- TaSnSe2 [P63/mmc]: r²SCAN E_form -0.68 eV/atom
- W-Ni compound WNi [Pmma]: BLYP E_form 0.01 eV/atom
- YSeF [P6₃/mmc]: r²SCAN E_form -3.20 eV/atom
- CrMoF6 [R-3]: r²SCAN E_form -2.83 eV/atom